DFT results

At the B2GP-PLYP-D3(BJ)//ωB97X-D3(BJ) level, the gas-phase dissociative ionization e⁻ + FeCpCl → FeCl⁺ + Cp + 2 e⁻ (remark: not checked against measurements) shows a thermodynamic energy threshold E_thr at 0 K of 11.76 eV. At the ωB97M-V//ωB97X-D3(BJ) level, the gas-phase dissociative electron attachment e⁻ + CHF2OCH3 → CH3OCHF⁻ (rearranged) + F (parent molecule: difluoromethyl methyl ether) (remark: not checked against measurements) shows a thermodynamic energy threshold E_thr at 0 K of 2.35 eV. According to PBE0-D3(BJ)//ωB97X-D3(BJ), the gas-phase dissociative electron attachment e⁻ + PCl2(OSiMe3) → PCl2 + OSiMe3⁻ (remark: not checked against measurements) has a thermodynamic energy threshold E_thr at 0 K of 1.50 eV. According to r²SCAN-D4//ωB97X-D3(BJ), the gas-phase dissociative electron attachment e⁻ + Co(acac) → Co⁻ + acac (acac: acetylacetonato) (remark: not checked against measurements) has a thermodynamic energy threshold E_thr at 0 K of 2.95 eV. According to PBE0-D3(BJ)//ωB97X-D3(BJ), the gas-phase dissociative ionization e⁻ + PEt3 → PEt2⁺ + C2H5 + 2 e⁻ (remark: not checked against measurements) has a thermodynamic energy threshold E_thr at 0 K of 10.26 eV. According to ωB97M-V//ωB97X-D3(BJ), the gas-phase ion-pair formation e⁻ + PhCN → Ph⁺ + CN⁻ + e⁻ (parent molecule: benzonitrile) (remark: not checked against measurements) has a thermodynamic energy threshold E_thr at 0 K of 9.92 eV. According to PBE0-D3(BJ)//ωB97X-D3(BJ), the gas-phase dissociative electron attachment e⁻ + SbH2Et → SbH2 + C2H5⁻ (remark: not checked against measurements) has a thermodynamic energy threshold E_thr at 0 K of 2.59 eV. According to CCSD(T)//ωB97X-D3(BJ), the dissociative attachment process e + GeOI2 → O + GeI2⁻ in the gas phase (remark: not checked against measurements) has a thermodynamic energy threshold E_thr at 0 K of 1.78 eV. At the r²SCAN-D4//ωB97X-D3(BJ) level, the gas-phase ion-pair formation e⁻ + CF3OCF=CF2 → CF3O⁻ + C2F3⁺ + e⁻ (parent molecule: perfluoro(methyl vinyl ether)) (remark: not checked against measurements; a ground state's spin is unsure) shows a thermodynamic energy threshold E_thr at 0 K of 9.82 eV. At the ωB97M-V//ωB97X-D3(BJ) level, the gas-phase electron-impact dissociative ionization e + IrCl2 → IrCl⁺ + Cl + 2e (remark: not checked against measurements) shows a thermodynamic energy threshold E_thr at 0 K of 12.94 eV. At the PBE0-D3(BJ)//ωB97X-D3(BJ) level, the gas-phase electron-impact dissociative ionization CF3CHFCHF2 + e⁻ → CF3⁺ + CHF2CHF + 2e⁻ (parent molecule: 1,1,1,2,3,3-hexafluoropropane) shows a thermodynamic energy threshold E_thr at 0 K of 12.87 eV. According to ωB97M-V//ωB97X-D3(BJ), electron-impact polar dissociation of Te(OH) gas to OH⁻ + Te⁺ (remark: not checked against measurements) has a thermodynamic energy threshold E_thr at 0 K of 9.90 eV. At the CCSD(T)//ωB97X-D3(BJ) level, the O⁻ + V(OH)3⁺ ion-pair channel of gas-phase VO(OH)3 under electron impact (remark: not checked against measurements; some of this molecule's thresholds have a large triples correction) shows a thermodynamic energy threshold E_thr at 0 K of 12.62 eV. At the B2GP-PLYP-D3(BJ)//ωB97X-D3(BJ) level, the gas-phase ion-pair formation e⁻ + n-Si4H10 → SiH3SiH2SiH2⁺ + SiH3⁻ + e⁻ (parent molecule: tetrasilane) (remark: not checked against measurements) shows a thermodynamic energy threshold E_thr at 0 K of 8.73 eV. According to r²SCAN-D4//ωB97X-D3(BJ), the gas-phase dissociative ionization e⁻ + GeMe3(OH) → GeMe3⁺ + OH + 2 e⁻ (remark: not checked against measurements) has a thermodynamic energy threshold E_thr at 0 K of 10.76 eV. At the CCSD(T)//ωB97X-D3(BJ) level, W(OH)3⁻ formation through loss of neutral OH in DEA to gaseous W(OH)4 (remark: not checked against measurements) shows a thermodynamic energy threshold E_thr at 0 K of 3.44 eV. At the PBE0-D3(BJ)//ωB97X-D3(BJ) level, dissociative electron attachment to gas-phase ZrF yielding F⁻ and Zr (remark: not checked against measurements; a ground state's spin is unsure; an atom's spin-orbit lowering may be too small) shows a thermodynamic energy threshold E_thr at 0 K of 3.06 eV. At the CCSD(T)//ωB97X-D3(BJ) level, the gas-phase dissociative electron attachment e⁻ + ZnEt(SH) → ZnEt⁻ + SH (remark: not checked against measurements) shows a thermodynamic energy threshold E_thr at 0 K of 2.90 eV. According to r²SCAN-D4//ωB97X-D3(BJ), the gas-phase dissociative electron attachment e⁻ + SnH3(vinyl) → SnH2(vinyl) + H⁻ (remark: not checked against measurements) has a thermodynamic energy threshold E_thr at 0 K of 2.37 eV. According to CCSD(T)//ωB97X-D3(BJ), the gas-phase dissociative ionization e⁻ + EtPO3H2 → CH2P(O)(OH)2⁺ (rearranged) + CH3 + 2 e⁻ (parent molecule: ethylphosphonic acid) (remark: not checked against measurements) has a thermodynamic energy threshold E_thr at 0 K of 12.08 eV. According to ωB97M-V//ωB97X-D3(BJ), the gas-phase dissociative ionization e⁻ + SnMe(OMe)3 → SnMe(OMe)2⁺ + OCH3 + 2 e⁻ (remark: not checked against measurements) has a thermodynamic energy threshold E_thr at 0 K of 10.26 eV. According to r²SCAN-D4//ωB97X-D3(BJ), the gas-phase ion-pair formation e⁻ + Ga(OEt)2 → Ga(OEt)⁺ + OEt⁻ + e⁻ (remark: not checked against measurements) has a thermodynamic energy threshold E_thr at 0 K of 8.85 eV. At the B2GP-PLYP-D3(BJ)//ωB97X-D3(BJ) level, the gas-phase dissociative electron attachment e⁻ + InH3(PH3) → InH2(PH3) + H⁻ (remark: not checked against measurements) shows a thermodynamic energy threshold E_thr at 0 K of 2.52 eV. According to CCSD(T)//ωB97X-D3(BJ), the Br⁻ + WBr⁺ ion-pair channel of gas-phase WBr2 under electron impact (remark: not checked against measurements) has a thermodynamic energy threshold E_thr at 0 K of 8.39 eV.